Simulation summary

| crystal | symmetry | case | experiment | functional | result |
|---|---|---|---|---|---|
| ThFe2Ge2 | I4/mmm | (116) surface | - | DFT-r2SCAN | surface energy per unit area 1.34 J/m² |
| SrTa₄O₆ | P4/mmm, #123 | - | - | DFT-r2SCAN | modulus of elasticity in shear 129 GPa; Young's modulus (Y) 323 GPa |
| CaGeF₆ | Fm-3m, #225 | - | - | a thermal average over PBEsol's bands (fitted to HSE06's, with spin-orbit coupling) | conductivity effective mass of holes from the HSE06 band structure 5.986 mₑ |
| ZnAs₂ (zinc diarsenide) | P2₁/c, #14 | - | density = 4.94 g/cm³ (monoclinic) | r2SCAN+rVV10 | mass per unit volume 5.19 g/cm^3; formation energy ΔEcp relative to the most competing phases -73 meV atom⁻¹; cohesive energy per atom 2.80 eV atom⁻¹ |
| Hf₄RhHg | P4/mmm, #123 | - | - | DFT-r2SCAN | calculated VBM–CBM gap 0.00 eV |
| WRh₂Zn | Fm-3m, #225 | - | - | r2SCAN, from the Fermi surface | average Drude plasma frequency 3.79 eV |
| Na₈Si₇O₁₈ | R-3m, #166 | - | - | r2SCAN, of the electrons alone, at long wavelengths | n_max − n_min 0.005; optical index n 1.591 |
| LiSbTe₂ | R-3m, #166 | gap: own, wavelength: 193, period: 100, width: 30, height: 150 | - | r2SCAN+rVV10, with independent particles | film RI at 193 nm 1.20; extinction coefficient κ of the film at a wavelength of 193 nm 1.11 |
| SrBi₂O₄ | C2/m, #12 | - | - | r2SCAN+rVV10 | modulus of elasticity in shear 21 GPa; Young's modulus (Y) 51 GPa |
| Ti₂Zn₃Al₃ | P4mm, #99 | spin-orbit: if heavy | - | linear response in r2SCAN | electron-phonon mass enhancement parameter λ 0.16 |
| SrAu₂Sb₂ | P2₁/m, #11 | (111) surface | - | r2SCAN+rVV10 | work function 4.28 eV |
| CoCrO4 | Cmcm | - | CoCrO4 (phase not stated): density = 4 g/cm³ (298 K) | r2SCAN+U | mass per unit volume 4.07 g/cm^3; formation energy ΔEcp relative to the most competing phases -36 meV atom⁻¹ |